Computed values

* Fe5Ge3 (P63/mcm), In substituting for Ge, 1 in 12: DFT-PBEsol (remark: doubtful) net spin moment of the cell 37.04 μB
* cesium bismuth bromide perovskite, point defect S(Br) (next to 2 Bi), on 1 of 18 sublattice sites: DFT-PBEsol net spin moment of the cell 1.001 μB, largest spin moment on one atom 0.163 μB
* Mg2STe (R3m), neutral Mg vacancy (next to 1 S and 3 Te), 64-atom cell: PBEsol+D3(BJ) net spin moment of the cell 1.99 μB, largest spin moment on one atom 0.437 μB
* orthorhombic manganese(II) fluoride (Pbcn), point defect Al(Mn), on 1 of 8 sublattice sites: r2SCAN+rVV10 (remark: doubtful: the moment doesn't fit the electron count, so bands are partly filled on this k-mesh) net spin moment of the cell 4.999 μB, largest spin moment on one atom 4.385 μB
* Cd2GeSe4 (I-4), As substituting for Se, 1 in 20: DFT-PBEsol net spin moment of the cell 0.999 μB, largest spin moment on one atom 0.275 μB
* tetragonal double perovskite strontium zinc tungstate, point defect Sc(Sr), on 1 of 6 sublattice sites: r2SCAN+rVV10 net spin moment of the cell 1 μB, largest spin moment on one atom 0.198 μB
* SnSi5N8 (Pm), neutral N vacancy (site 4 of 8), 28-atom cell: mBJ net spin moment of the cell 1 μB, largest spin moment on one atom 0.223 μB
* wolframite-type scandium tantalate, point defect Se(Ta), on 1 of 4 sublattice sites: AK13 net spin moment of the cell 1.001 μB, largest spin moment on one atom 0.214 μB
* orthorhombic MgV2O5 (Cmcm), point defect W(V), on 1 of 12 sublattice sites: TASK net spin moment of the cell 13 μB, largest spin moment on one atom 1.261 μB
* cubic MoCoSi (F-43m), point defect Al(Co), on 1 of 8 sublattice sites: DFT-PBEsol (remark: doubtful) net spin moment of the cell 0.000 μB
* trigonal RuCd2C6N6 (P-31m), point defect Ga(Cd), on 1 of 6 sublattice sites: DFT (LDA) (remark: doubtful: the moment doesn't fit the electron count, so bands are partly filled on this k-mesh) net spin moment of the cell 0.864 μB, largest spin moment on one atom 0.263 μB
* TiCu3O4 (P2/m), neutral Cu vacancy (site 3 of 3), 32-atom cell: DFT (r2SCAN) net spin moment of the cell 2.929 μB, largest spin moment on one atom 0.732 μB